CsRbLi4I6 (C2/m, #12) by r²SCAN (remark: doubtful: it includes the strain energy of another functional's geometry) => ΔE_mix vs. Immm CsLi2I3 and Immm RbLi2I3 1.531 meV/atom